Computed values

formula	case	theory	remark	ΔEf(added O), O₂ reference at 0 K, uncorrected [eV]
shorted FeCAP made of (001)-oriented Pca21 Hf₀.₅Zr₀.₅O₂ and Mo(110) electrodes	8 cation planes, ordered alloy, coherently strained bcc Mo, abrupt single-domain, P (vs cubic fluorite) from bottom to top, O_i between cation planes 6 and 7 from the bottom, 1 per 79 Å², neutral cell	PBEsol on r²SCAN+rVV10 geometries	not checked against measurements; includes a change in the film far from the defect	-1.76
TiN/o-Hf₀.₅Zr₀.₅O₂/TiN stack in short circuit ((001)-oriented Pca2_1 film, Ti-terminated (111) electrodes)	8 cation planes thick, ordered alloy, rock-salt TiN strained to fit the film, abrupt single-domain model, polarization counted from cubic fluorite, polarized from bottom to top, with one added O atom in the top electrode, one per 79 Å², neutral cell	LDA on r²SCAN+rVV10 geometries	not checked against measurements; an electrode reconstructed; the defect may be spread over several sites; the film became distorted at an interface	-5.22